Crystal, Symmetry, Functional, Maximum local moment m_max [Bohr magnetons], Magnetisation μ_0M [T], Magnetic energy difference ΔE = E_other − E_FM (lowest-energy other order) [meV per magnetic atom]
Ca2MnO3, "C2/m, no. 12", r2SCAN+U, 4.33, 0.00, -5